formula  space group  case  method  remark  formation energy [eV atom⁻¹]
Al₂S₂Te  C2/m, No. 12  -  vdW-DF-cx  doubtful: it includes the strain energy of another functional's geometry  -0.9
ordered Hf₀.₂₅Zr₀.₇₅S₂  P2/m, No. 10  2D sheet, 1L  DFT (PBEsol)  doubtful: it includes the strain energy of another functional's geometry  -1.7